Computed values

RPBE//rev-vdW-DF2 predicts that SiHOH* dissociation into OH* and SiH* on Ru(10-11) (remark: not checked against measurements) has a ΔE of reaction with adsorbates at infinite separation of 0.15 eV.
rev-vdW-DF2//r²SCAN+rVV10 predicts that the reaction Mo(PhEt)(PhEt·H)* + H2 → MoH(PhEt)* + PhEt·H2 on amorphous SiO2 with 4.1 OH per nm², carrying the product of O-H* + Mo(PhEt)2 → O-Mo(PhEt)(PhEt·H)* (cell footprint 1.45 nm²) (remark: not checked against measurements; one patch of a glass that a learned potential made; the precursor's own reaction is doubtful; the slab has a lower form) has an energy change of reaction from isolated reactants to adsorbed products of 0.52 eV, an energy of the separated products relative to the separated reactants of 1.78 eV and a by-product desorption energy of 1.26 eV.
RPBE//rev-vdW-DF2 gives the reaction MoCp2Cl2* + BH2* → MoCp2Cl* + BH2Cl* on Mo(110) (remark: this method puts whole depositions too far uphill) a ΔE of reaction with adsorbates at infinite separation of -1.72 eV.
RPBE//rev-vdW-DF2 gives the reaction WO2Cl2* + Al* → WO2Cl* + AlCl* on W(110) (remark: this method puts whole depositions too far uphill; a pose with a barely broken bond is lower) a ΔE of reaction with adsorbates at infinite separation of -1.03 eV.
PBE0-D3(BJ) on r²SCAN+rVV10 geometries gives the reaction Si-C + H2O → Si-OH + H-C of one molecule with one Si-C bond in organosilicate glass (SiCOH) with 25% of its bridges as Si-CH2-Si (Si32C16O48H32 model) (lowest located in a site search for this bond type) (remark: the same calculation in r2SCAN+rVV10 missed its lab check on reaction energies; the glass is a bond-switching model) an E(product) − E(empty glass) − E(free molecule) of -1.15 eV.
RPBE//rev-vdW-DF2 predicts that cyclo[CCH2CH2CH(O)CHCH2CH2CH]* + O* → cyclo[CCH(O)CH2CH2CCHCH2CH2]* + OH* on Rh(211) (remark: not checked against measurements) has a ΔE of reaction with adsorbates at infinite separation of 0.17 eV.
HSE06-D3(BJ)//r²SCAN+rVV10 gives the etch step (*O)(*Si)(*SiH)SiH + H2O2(g) → (*O)(*Si)SiH(OH) + *SiH(OH) (H2O2 breaking the Si-Si dimer bond; O inserted in one of its back bonds) on Si(100)-(2×1), with one H on each dimer atom (1.18 nm² cell) (remark: not checked against measurements) a product energy with respect to the separated reactants of -5.59 eV.
optB88-vdW//rev-vdW-DF2 gives the dissociation of SiHOCH(CH2N(CH3)2)(CH3)* into SiOCH(CH2N(CH3)2)(CH3)* and H* on Cu(111) (remark: not checked against measurements) a ΔE of reaction with adsorbates at infinite separation of 0.23 eV.
rev-vdW-DF2 gives the elementary step N(CH3)2* → CH3NCH2* + H* over the silicon-terminated (021) facet of C49-phase TiSi2 (axis convention a < c < b) (remark: not checked against measurements) a ΔE of reaction with adsorbates at infinite separation of 0.35 eV.
optB88-vdW//rev-vdW-DF2 predicts that the reaction WO(OH)Cl2* + H* → WOCl2* + H2O* on Si-terminated tetragonal WSi2(112) (remark: this method puts whole depositions too far uphill; the surface itself rearranges) has a ΔE of reaction with adsorbates at infinite separation of 1.06 eV.
rev-vdW-DF2 gives the reaction Ir(CH2CHCHCH2)(Cp)* → Ir(CH2CHCHCH2)* + (Cp)* on Ir(111) (remark: this method puts whole depositions too far uphill) a ΔE of reaction with adsorbates at infinite separation of -2.98 eV.
r²SCAN+rVV10//rev-vdW-DF2 predicts that the reaction Ru(CH3CH(CH2)CH3)Cl3* + H* → RuCl3* + CH3CH(CH3)CH3* on Al-terminated RuAl(100) (remark: this method puts whole depositions too far uphill; a bond is so stretched that an adsorbate may be little more than its pieces) has a ΔE of reaction with adsorbates at infinite separation of 0.32 eV.